{"compound": "TiPt5", "space_group": "Cmmm, No. 65", "method": "DFT (PBEsol)", "min. optical phonon freq. at Γ (imag. as negative) [cm⁻¹]": 97.10}
{"compound": "YScV2O8", "space_group": "I-4, No. 82", "method": "mBJ", "CBM effective mass [m_e]": 2.65}
{"compound": "CaPbSe2", "space_group": "R-3m, No. 166", "method": "r2SCAN meta-GGA", "enthalpy of formation [eV atom⁻¹]": -1.5}
{"compound": "AlBN2", "space_group": "P3m1, No. 156", "system": "[11-20]–[1-100] shear strain: +6.75%", "method": "HSEsol", "computed band gap [eV]": 5.1}
{"compound": "AuAg", "space_group": "Fd-3m, No. 227", "method": "TM", "remark": "doubtful: it includes the strain energy of another functional's geometry", "enthalpy of formation [eV atom⁻¹]": 0.0, "measured": "Ag0.5Au0.5 (alloy, Fm-3m): formation enthalpy = -0.95 kcal/mol (solid solution)"}
{"compound": "Ga2AlN2P", "space_group": "Imm2, No. 44", "system": "+1.5% isotropic strain within the (100) plane", "method": "r2SCAN meta-GGA", "mean atomic volume [Å³/atom]": 14}
{"compound": "EuAgSeF", "space_group": "P4/nmm, No. 129", "method": "HSE06 hybrid DFT", "largest local magnetic moment (spin contribution) [μ_B]": 6.874}
{"compound": "MgCN2", "space_group": "Pnma, No. 62", "method": "DFT (PBEsol)", "min. optical phonon freq. at Γ (imag. as negative) [cm⁻¹]": 107.7, "lattice thermal conductivity at 300 K, averaged over x, y and z [W/mK]": 12.73, "lattice thermal conductivity (κ_xx + κ_yy + κ_zz)/3 at 300 K with one isotope per element [W/mK]": 13.09}
{"compound": "Pb3ZnSe2Te2", "space_group": "Amm2", "method": "DFT-LDA", "remark": "doubtful: the result may owe much to the strain of another method's geometry", "computed band gap [eV]": 0.5}
{"compound": "Ag2MgSiO4", "space_group": "C2/m", "method": "r2SCAN meta-GGA", "min. optical phonon freq. at Γ (imag. as negative) [cm⁻¹]": 86.23, "mean electronic dielectric constant ε_∞": 5.432, "n_∞ (orientational average)": 2.331}
{"compound": "LaYCu2", "space_group": "Amm2", "system": "on the lattice of LaYPd2", "method": "HISS", "computed band gap [eV]": 0.0}
{"compound": "MgCd3O4", "space_group": "P-43m", "system": "-0.75% uniaxial strain along [110]", "method": "TPSS", "computed minimum direct energy gap [eV]": 0.510}
{"compound": "LaRuCoB2", "space_group": "I-4m2, No. 119", "method": "HSE12s", "remark": "without LO-TO splitting", "highest optical phonon frequency at Γ [cm⁻¹]": 659}
{"compound": "Hf3TiRh4Bi4", "space_group": "P-43m", "method": "DFT-LDA", "CBM effective mass [m_e]": 0.20}
{"compound": "PtPdCuSn", "space_group": "I-4m2", "method": "DFT-LDA", "mean atomic volume [Å³/atom]": 15}
{"compound": "BaSrAu4Ag2Zn4", "space_group": "C2/m, No. 12", "system": "under 1.5 GPa pressure", "method": "r2SCAN meta-GGA", "density of states N(E) averaged over approximately E_F ± 0.4 eV [states/eV per atom]": 0.346}
{"compound": "Ca2FeO2F2", "space_group": "I4/mmm, No. 139", "method": "r2SCAN meta-GGA", "min. optical phonon freq. at Γ (imag. as negative) [cm⁻¹]": 148.6}
{"compound": "MgVPO2F8", "space_group": "Cm", "method": "HSE06+D3(BJ)", "remark": "doubtful: the cell is unstable against strain in DFT", "modulus of rigidity (Hill average) [GPa]": 8.29, "Hill-averaged Young's modulus [GPa]": 21.68, "Poisson's ratio ν_H in the Hill approximation": 0.308}
{"compound": "Cu2OSe", "space_group": "Cc", "method": "r2SCAN meta-GGA", "remark": "doubtful: the cells may differ in a second way, such as a distortion that only some of them made, so their differences needn't come from the stated change", "lattice parameter a [Å]": 6.884, "lattice constant b [Å]": 6.886, "unit cell dimension c [Å]": 6.026}
{"compound": "Nb4V2C3", "space_group": "P31m", "method": "DFT (PBEsol)", "density of states N(E) averaged over approximately E_F ± 0.2 eV [states/eV per atom]": 0.559}
{"compound": "WTiSiC3", "space_group": "P3m1, No. 156", "method": "r2SCAN meta-GGA", "remark": "without LO-TO splitting", "highest optical phonon frequency at Γ [cm⁻¹]": 793}
{"compound": "ScGa2AlN4", "space_group": "Pmm2, No. 25", "method": "HSE06 hybrid DFT", "computed minimum direct energy gap [eV]": 3.960}
{"compound": "LuNbO4", "space_group": "C2/m", "system": "on the lattice of GaNbO4", "method": "r2SCAN meta-GGA", "mean NN distance [Å]": 1.892, "mean bond length between the Lu site and its 6 nearest neighbours [Å]": 2.097}
{"compound": "NbMo7", "space_group": "Cmmm, No. 65", "method": "r2SCAN+D3(BJ)-ATM", "density of states N(E) averaged over approximately E_F ± 0.2 eV [states/eV per atom]": 0.542}